Computed values

* thortveitite-type Sc2Ge2O7 [C2/m], Cu substituting for Ge, 1 in 8: DFT-HSE06 calculated largest gap near EF 2.962 eV, calculated E_gap (HOMO-LUMO) 2.373 eV, net spin magnetic moment per cell 1 μ_B, largest atomic spin magnetic moment 0.770 μ_B
* cubic intermetallic MgZrRhIn [F-43m, No. 216], neutral Mg_Zr, 32-atom cell: DFT-r2SCAN (remark: doubtful: the moment doesn't fit the electron count, so bands are partly filled on this k-mesh) calculated largest gap near EF 0.411 eV, calculated E_gap (HOMO-LUMO) 0.000 eV